Simulation summary

Within an optimally tuned hybrid (PBE-based), BeZn2P2 (P1) is found to have a tuned SR EXX fraction of 24.8 % and a spread Ω of the Wannier function used in the optimal tuning of 2.71 Å².